We ran r2SCAN on an O atom (neighbours Ga at 2.02 Å (which has 5 O), In at 2.06 Å (5 O), In at 2.12 Å (5 O), Zn at 2.40 Å (5 O); 2.55 Å from the defect) at an O vacancy holding two H (charge 0; as two H on metals; the missing O was bonded to 1 In, 1 Ga and 1 Zn; nearest metals Ga at 1.8 Å, Zn at 2.2 Å, In at 2.3 Å, Zn at 2.8 Å and Ga at 3.6 Å) in a-InGaZnO$_4$ (remark: such values missed their lab check; a learned potential made the glass; includes a lasting rearrangement of the glass) and found that its quadrupole coupling C_Q of ¹⁷O is 4.07 MHz and its field-gradient asymmetry η is 0.13.